An O atom (bonded to 3 In and 1 Zn; 3.17 Å from the defect) at an O vacancy holding one H (charge +1; as H on metal; the missing O was bonded to 3 In; nearest metals In at 2.0 Å, In at 2.2 Å, In at 2.3 Å, Ga at 3.2 Å and Zn at 3.6 Å) in amorphous InGaZnO4 of low density (4.75 g/cm³) was studied in LAK on r²SCAN geometries (remark: such values missed their lab check; a learned potential made the glass), where its ¹⁷O QCC (C_Q) equals 2.54 MHz.